tetragonal V2MoO6 (P42/mnm, tetragonal) / r²SCAN+U / energy of formation: -2.32 eV/atom
hexagonal KMn(CO3)F (P-6c2, hexagonal) / r²SCAN+U / energy of formation: -2.19 eV/atom